gaseous Mo2Cl10, from the crystal with space group C2/m, 3 formula units per primitive cell | r2SCAN on an unrelaxed geometry taken from a crystal | energy of the broken-symmetry S = 0 state relative to the S = 1 state 1.0 kJ/mol | energy of the S = 0 state relative to the S = 1 state 76 kJ/mol | energy of the S = 2 state relative to the S = 1 state 183 kJ/mol | energy of the S = 3 state relative to the S = 1 state 363 kJ/mol